Computed values

Formula; Space group; Functional; B_0 [GPa]
Fe7Co2; P-3m1; r2SCAN meta-GGA; 196
Zr3Ni2Si4; C2/m; GGA-PBEsol; 168